Calculations on an O atom (bonded to 1 In and 3 Zn; 2.69 Å from the defect) at an O vacancy (charge +2; the missing O was bonded to 1 Ga and 2 Zn; nearest metals Zn at 2.1 Å, Zn at 3.1 Å, Zn at 3.3 Å, Zn at 3.4 Å and In at 3.4 Å) in a-InGaZnO₄ (low density, 5.24 g/cc) with DFT (r2SCAN) (remark: such values missed their lab check; a learned potential made the glass; includes a lasting rearrangement of the glass) yield a quadrupole coupling C_Q of ¹⁷O of 3.48 MHz and a field-gradient asymmetry η of 0.50.